Simulation summary

Crystal  Space group  Functional  Result
Ni₂CuAl₅ intermetallic  Pm  GGA-PBEsol  electronic density of states near the Fermi level (within about 0.2 eV) 0.359 states/eV per atom
HfZr₂In intermetallic  Fm-3m  GGA-PBE  V/N 22.2 A^3/atom